Calculated properties

orthorhombic CdZnSeS (I2₁2₁2₁)
functional: PW91
remark: doubtful: it includes the strain energy of another functional's geometry
mixing energy relative to CdZnS₂ and CdZnSe₂ in the P4̄m2 structure: 4.135 meV per atom